Simulation summary

TASK gives interstitial O near the interface of Al2O3 on Al0.25Ga0.75N(0001) (5.4 Å into the Al0.25Ga0.75N from interface 2, the N face, (000-1), of Al0.25Ga0.75N against Al2O3, bonded to 2 Al + 2 Ga at charge +2, bonded to 2 Al + 1 N at charge 0) (remark: one site in one model; shallow levels aren't counted; includes a wider rearrangement of the stack; the defect moves or rebonds away from this site) an equilibrium charge state with EF = E_VBM of Al0.25Ga0.75N of 2 e and a lowest-energy charge state with the Fermi level at the Al0.25Ga0.75N CBM of 0.00 e.